Simulation summary

PBEsol ΔSCF on HSE06 geometries predicts that a C atom (bonded to 4 Si at 1.86 to 1.93 Å; 3.7 Å from the defect's centre; 3.8 Å into the 4H-SiC from the interface) at interstitial H (charge -1; 6.8 Å into the 4H-SiC from the interface) in a stack of SiO2/4H-SiC(11-20) system with nitrogen incorporation (remark: atoms' shifts narrowly missed their lab check; one small model of the interface) has a C 1s CLS vs. the mean BE inside defect-free 4H-SiC of -0.56 eV, a C 1s initial-state shift with respect to the average binding energy in the interior of the 4H-SiC without the defect of -0.57 eV and a screening contribution to the C 1s binding-energy shift, referenced to the average peak position inside the 4H-SiC without the defect of 0.01 eV.
r2SCAN ΔSCF on r2SCAN+rVV10 geometries gives a C atom (in C4H11O3Si; bonded to 2 H, O and C; one of 2 alike) of the adsorbed product of the step O-Si(OEt)3* + H2O → O-Si(OH)(OEt)2* + EtOH (earlier: Si(OEt)4 binds at O-H and loses OEt as EtOH) on amorphous InGaZnO4 with 6.9 OH per nm² (coverage 0.86 per nm²) (remark: not checked against measurements; one small patch, and a learned potential made the glass; the surface is metastable, as it has a lower form; the product may have lower forms) a C 1s XPS binding-energy shift from gaseous TEOS C bonded to 2 H, O and C of -1.10 eV, an initial-state part of the C 1s shift (relative to C bonded to 2 H, O and C in gaseous Si(OEt)4) of -0.25 eV and a final-state (screening) part of the C 1s shift (relative to C bonded to 2 H, O and C in gaseous Si(OEt)4) of -0.85 eV.
HSE06 ΔSCF on r2SCAN+rVV10 geometries predicts that a C atom (in C7H9Mn; bonded to 3 H and C) of the adsorbed product of the step Si-H* + Mn(EtCp)2 → Si-Mn(EtCp)* + EtCpH on Si(100)-(2×1), with one H on each dimer atom (coverage 0.85 per nm²) (remark: not checked against measurements; the free molecule's spin state is unsure; the product may have lower forms) has a XPS chemical shift of C 1s vs. C bonded to 4 H in CH4(g) of -0.95 eV.
r2SCAN ΔSCF on r2SCAN+rVV10 geometries predicts that a C atom (bonded to 2 H, C and S) of intact adsorbed EtSH on fluorinated wurtzite-phase ZnO(10-10) carrying 11.9 F/nm² (coverage 0.75 per nm²) (remark: not checked against measurements; the surface is metastable, as it has a lower form; a bond of the surface opens) has a C 1s chemical shift relative to C bonded to 2 H, C and S in gas-phase ethyl mercaptan of 0.80 eV, an initial-state part of the C 1s shift (relative to C bonded to 2 H, C and S in gaseous EtSH) of 1.90 eV and a final-state (screening) part of the C 1s shift (relative to C bonded to 2 H, C and S in gaseous EtSH) of -1.10 eV.
HSE06 ΔSCF on r2SCAN+rVV10 geometries predicts that a C atom (bonded to 3 H and C; one of 2 alike) of intact adsorbed AlMe2(OiPr) on clean GaAs(110) (coverage 0.74 per nm²) (remark: not checked against measurements) has a chemical shift of the C 1s binding energy against C with 3 H and one C as neighbours in the free AlMe2(OiPr) molecule of -0.72 eV.
HSE06 ΔSCF on r2SCAN geometries gives the (Ti_Si + H_i) complex in 4H-SiC (space group No. 186) (4H polytype, charge +1, on the Si site with 4 C at 1.88 to 1.89 Å, atom: C with 1 H at 1.08 Å and 3 Si at 1.87 Å, 1.1 Å from the defect) (remark: such values missed their lab check; it made C-H's shift too negative) a C 1s core-level shift relative to the same site in the perfect crystal of 0.81 eV and a C 1s XPS chemical shift vs. the mean of all carbon sites in the defect-free crystal of 0.84 eV.
r2SCAN ΔSCF on r2SCAN+rVV10 geometries gives a C atom (in C3H5O2; bonded to 3 H and C) of reacted EtCOOH (split into C3H5O2 (on Hf) and H (on O)) on bare monoclinic HfO2(-111) (coverage 0.76 per nm²) (remark: not checked against measurements; other products may be lower) a C 1s CLS vs. C bonded to 3 H and C in gas-phase propionic acid of -0.76 eV, an initial-state part of the C 1s shift (relative to C bonded to 3 H and C in gaseous EtCOOH) of 0.30 eV and a final-state (screening) part of the C 1s shift (relative to C bonded to 3 H and C in gaseous EtCOOH) of -1.06 eV.
HSE06 ΔSCF on r2SCAN+rVV10 geometries predicts that a C atom (bonded to 3 H and C) of intact adsorbed acetic acid on bare alpha-Al2O3 (1-102) (coverage 0.82 per nm²) (remark: not checked against measurements; at best metastable, as a reacted form is lower) has a C 1s core-electron binding energy shift (ΔCEBE) relative to C bound to 3 H and C in an isolated AcOH molecule of -1.11 eV.
PBEsol ΔSCF on r2SCAN+rVV10 geometries predicts that a C atom (bonded to H and 2 C, and to O of the surface) of intact adsorbed CpH on (2×2)-O/Ru(0001) (0.25 ML, hcp hollow) (coverage 0.99 per nm²) (remark: not checked against measurements; a bond of the surface opens) has a core-level C 1s binding-energy shift (relative to C bonded to H and 2 C in gaseous CpH, 1.35 and 1.49 Å from its heavy neighbours, after adding the adsorbate-free surface's work function) of 0.85 eV.
HSE06 ΔSCF on r2SCAN+rVV10 geometries predicts that a C atom (in a molecule with no bond to the surface; bonded to 2 H, N and C; one of 4 alike) of intact adsorbed Hf(NEtMe)4 on SiO2(101) (α-cristobalite, OSiMe3: 2.4 nm⁻², OH: 2.4 nm⁻²) (coverage 0.61 per nm²) (remark: not checked against measurements; one of several forms of this termination) has a C 1s core-level shift with respect to C bound to 2 H, N and C in gaseous TEMAH of -0.65 eV.
PBEsol ΔSCF on r2SCAN+rVV10 geometries gives a C atom (in C6H16HfN2; bonded to 2 H, N and C; one of 2 alike) of the adsorbed product of the step O-H* + O-Hf(NEtMe)3* → (O)2Hf(NEtMe)2* + HNEtMe (earlier: Hf(NEtMe)4 binds at O-H and loses NEtMe as HNEtMe) on hydroxylated monoclinic ZrO2 (-111) facet with 4.5 μ-OH groups per nm² (coverage 0.75 per nm²) (remark: not checked against measurements; the product may have lower forms) a C 1s core-level shift with respect to C bound to 2 H, N and C in gaseous TEMAH of -0.76 eV.
r2SCAN ΔSCF on r2SCAN+rVV10 geometries gives a C atom (bonded to 3 H and C) of intact adsorbed EtI on bare Co(0001) (coverage 1.19 per nm²) (remark: not checked against measurements; at best metastable, as a reacted form is lower; the hole is probably overscreened in this small cell) a core-level C 1s binding-energy shift (relative to C bonded to 3 H and C in gaseous EtI, after adding the adsorbate-free surface's work function) of -1.03 eV and a final-state (screening) part of the C 1s shift (relative to C bonded to 3 H and C in gaseous EtI, after adding the adsorbate-free surface's work function) of -2.13 eV.
r2SCAN ΔSCF on r2SCAN+rVV10 geometries gives a C atom (in C6H18N3Ti; bonded to 3 H and N; one of 6 alike) of reacted Ti(NMe2)4 (split into C6H18N3Ti (on N and Si) and C2H6N (on Si)) on clean β-Si3N4(0001) surface (coverage 0.67 per nm²) (remark: not checked against measurements; the surface is metastable, as it has a lower form; other products may be lower) a shift of the C 1s binding energy relative to C bonded to 3 H and N in gaseous Ti(NMe2)4, mean over 8 alike atoms of 0.27 eV, an initial-state part of the C 1s shift (relative to C bonded to 3 H and N in gaseous Ti(NMe2)4, a mean over 8 such atoms) of 1.37 eV and a final-state (screening) part of the C 1s shift (relative to C bonded to 3 H and N in gaseous Ti(NMe2)4, a mean over 8 such atoms) of -1.10 eV.
r2SCAN ΔSCF on r2SCAN+rVV10 geometries gives a C atom (in C3H10NSi; bonded to 3 H and Si; one of 3 alike) of the adsorbed product of the step SiMe3(NHSiMe3) → SiMe3* + NHSiMe3* on clean TiN(100) (coverage 0.86 per nm²) (remark: not checked against measurements; the program warned about the relaxation's electronic state; the product may have lower forms; the hole is probably overscreened in this small cell; a charge-transfer final state, so the main line may lie higher) a core-level C 1s binding-energy shift (relative to C bonded to 3 H and Si in gaseous SiMe3(NHSiMe3), after adding the adsorbate-free surface's work function) of -1.31 eV and a final-state (screening) part of the C 1s shift (relative to C bonded to 3 H and Si in gaseous SiMe3(NHSiMe3), after adding the adsorbate-free surface's work function) of -1.23 eV.
PBEsol ΔSCF on r2SCAN+rVV10 geometries predicts that a C atom (in C3H7O; bonded to H, O and 2 C) of the adsorbed product of the step Ti(OiPr)4 → Ti(OiPr)3* + OiPr* on pristine (101) facet of anatase TiO2 (coverage 0.86 per nm²) (remark: not checked against measurements; the product may have lower forms) has a core-level C 1s binding-energy shift (relative to C bonded to H, O and 2 C in gaseous Ti(OiPr)4) of -0.11 eV.
RPBE ΔSCF on r2SCAN+rVV10 geometries gives a C atom (bonded to 3 H and N; C-N 1.44 Å; one of 7 alike) of intact adsorbed Sn(NMe2)4 on structurally distorted (100)-oriented cubic TaN with a bare surface (coverage 0.65 per nm²) (remark: not checked against measurements; the thin slab distorts; the surface is metastable, as it has a lower form; the slab is probably too thin, so it may be 0.4 eV off; at best metastable, as a reacted form is lower) a vacuum-referenced C 1s binding-energy shift (using the adsorbate-free surface work function) relative to C bonded to 3 H and N in gaseous Sn(NMe2)4 of -1.44 eV.
HSE06 ΔSCF on r2SCAN+rVV10 geometries gives a C atom (bonded to H and 2 C; one of 3 alike) of intact adsorbed pyridine on unfunctionalized (0001) face of hexagonal La2O3 (coverage 0.83 per nm²) (remark: not checked against measurements; a little less sure, as it converged slowly) a core-level C 1s binding-energy shift relative to C bonded to H and 2 C in gaseous pyridine, a mean over 3 such atoms of -0.39 eV.
r2SCAN ΔSCF on r2SCAN+rVV10 geometries predicts that a C atom (bonded to 3 H and N; C-N 1.46 Å; one of 4 alike) of intact adsorbed Sn(NMe2)4 on adsorbate-free W (110) facet (coverage 0.88 per nm²) (remark: not checked against measurements; at best metastable, as a reacted form is lower) has a vacuum-referenced C 1s binding-energy shift (using the adsorbate-free surface work function) relative to C bonded to 3 H and N in gaseous Sn(NMe2)4 of -0.84 eV, an initial-state ΔBE of C 1s (reference: C bonded to 3 H and N in Sn(NMe2)4 vapor, work function of the adsorbate-free surface added) of 1.56 eV and a final-state (screening) part of the C 1s shift (relative to C bonded to 3 H and N in gaseous Sn(NMe2)4, after adding the adsorbate-free surface's work function) of -2.40 eV.
RPBE ΔSCF on r2SCAN+rVV10 geometries gives a C atom (in CH3; bonded to 3 H, and to Ir of the surface) of the adsorbed product of the step OMe* → O* + CH3* (earlier: OMe is adsorbed alone) on adsorbate-free Ir (111) facet (coverage 0.98 per nm²) (remark: not checked against measurements; the product may have lower forms) a core-level C 1s binding-energy shift (relative to C bonded to 3 H and O in gaseous MeOH, after adding the adsorbate-free surface's work function) of -4.48 eV.
HSE06 ΔSCF on r2SCAN+rVV10 geometries predicts that a C atom (bonded to O and 2 C, and to O of the surface) of intact adsorbed acetylacetone (enol) on bare bixbyite In2O3(111) (coverage 0.56 per nm²) (remark: not checked against measurements; at best metastable, as a reacted form is lower) has a C 1s core-level shift relative to C bonded to O and 2 C in gas-phase Hacac (heavy-atom neighbors at 1.31, 1.38 and 1.49 Å) of -0.05 eV.
HSE06 ΔSCF on r2SCAN+rVV10 geometries gives a C atom (in C8H13Pt; bonded to 3 H and C) of reacted Pt(MeCp)Me3 (split into C8H13Pt (on Ge) and CH3 (on Ge)) on bare Ge(100), with buckled dimers (p(2×2)) (coverage 0.78 per nm²) (remark: not checked against measurements; other products may be lower) a core-level C 1s binding-energy shift (relative to C bonded to 3 H and C in gaseous Pt(MeCp)Me3) of -0.49 eV.
r2SCAN ΔSCF on r2SCAN+rVV10 geometries gives a C atom (bonded to 3 F and C; C-F 1.33 to 1.35 Å, C-C 1.55 Å) of intact adsorbed hexafluoroacetylacetone (enol) on clean β-Ga2O3(010) surface (coverage 0.73 per nm²) (remark: not checked against measurements; the surface is metastable, as it has a lower form; at best metastable, as a reacted form is lower; a bond of the surface opens) a ΔBE(C 1s) vs. Hhfac(g) (C bonded to 3 F and C, heavy neighbors at 1.32, 1.34, 1.35, 1.54 Å) of -0.97 eV, an initial-state part of the C 1s shift (relative to C bonded to 3 F and C in gaseous Hhfac, 1.32, 1.34, 1.35 and 1.54 Å from its heavy neighbours) of 0.08 eV and a final-state (screening) part of the C 1s shift (relative to C bonded to 3 F and C in gaseous Hhfac, 1.32, 1.34, 1.35 and 1.54 Å from its heavy neighbours) of -1.05 eV.
r2SCAN ΔSCF on r2SCAN+rVV10 geometries gives a C atom (in C2H6N; bonded to 3 H and N; one of 2 alike) of reacted Ta(NMe2)5 (split into C8H24N4Ta (on Mo) and C2H6N (on Mo)) on adsorbate-free Mo (110) facet (coverage 0.89 per nm²) (remark: not checked against measurements; other products may be lower) a C 1s binding energy plus the adsorbate-free surface's work function, minus the 1s binding energy of C bonded to 3 H and N in gas-phase Ta(NMe2)5 of -0.60 eV.
PBEsol ΔSCF on r2SCAN+rVV10 geometries predicts that a C atom (bonded to H and 2 C, and to Pd of the surface; one of 5 alike) of intact adsorbed aniline on adsorbate-free Pd (111) facet (coverage 0.95 per nm²) (remark: not checked against measurements) has a core-level C 1s binding-energy shift (relative to C bonded to H and 2 C in gaseous aniline, a mean over 5 such atoms, after adding the adsorbate-free surface's work function) of -0.22 eV.
PBEsol ΔSCF on r2SCAN+rVV10 geometries predicts that a C atom (in C2H5; bonded to 3 H and C) of the adsorbed product of the step ZnEt2 → ZnEt* + Et* on adsorbate-free Pt (111) facet (coverage 0.94 per nm²) (remark: not checked against measurements; the program warned about the relaxation's electronic state; the product may have lower forms) has a C 1s core-level shift vs. C bonded to 3 H and C in gaseous DEZ (adsorbate-free surface work function added) of -1.09 eV.
PBEsol ΔSCF on r2SCAN+rVV10 geometries gives a C atom (in C2H6AlO; bonded to 3 H and C) of the adsorbed product of the step O-AlEt2* + H2O → O-AlEt(OH)* + C2H6 (earlier: AlEt3 monomer binds at O-H and loses Et as C2H6) on amorphous Ta2O5 surface at a coverage of 4.7 OH per nm² (coverage 0.79 per nm²) (remark: not checked against measurements; one small patch, and a learned potential made the glass; the surface is metastable, as it has a lower form; the product may have lower forms) a C 1s XPS chemical shift vs. C bonded to 3 H and one C in gaseous triethylaluminium of -1.25 eV.
RPBE ΔSCF on r2SCAN+rVV10 geometries gives a C atom (in CH3; bonded to 3 H, and to 3 Cu of the surface) of the adsorbed product of the step AlMe3 → AlMe2* + Me* on adsorbate-free Cu (111) facet (coverage 1.14 per nm²) (remark: not checked against measurements; the product may have lower forms) a ΔBE(C 1s) vs. C bonded to 3 H and Al in AlMe3(g) (adsorbate-free surface work function added) of -1.13 eV.